Calculations on SnHgCu2Se3S [No. 8] with r2SCANh yield a mean atomic volume of 23.7 Å³ per atom. With r2SCAN meta-GGA, we obtain for Ta2ZrMgN4 [No. 164] (rich: N) a surface energy γ of the lowest-energy face in its most stable termination at the nitrogen-rich limit of 2.00 J m⁻² and a N-rich-limit work function ϕ of the energetically favoured termination of the easiest-to-form face of 2.75 eV.